DFT results

We ran r2SCAN on zinc molybdate (I4₁/a, #88) and found that its enthalpy of formation is -1.90 eV atom⁻¹. Measurements on ZnMoO4 (P-1) find a formation enthalpy of -1139.7 kJ/mol. We ran LDA on TiAl₄ (I4/m, #87) and found that its D(E) averaged from about 0.2 eV below to about 0.2 eV above E_F is 0.632 states/eV per atom. When AsSBr (P2₁/m, #11) is calculated with rVV10, the harmonic average of the effective mass of holes over crystal directions is 1.388 mₑ, the shear modulus (VRH average) is 7.91 GPa, the polycrystalline Young's modulus (Hill) is 21.40 GPa and the Poisson's ratio (Hill) is 0.353. We ran PBEsol on Ba₆CoNi₂Ge₃ (Cm, #8) and found that its mean atomic volume is 33.9 Å3/atom.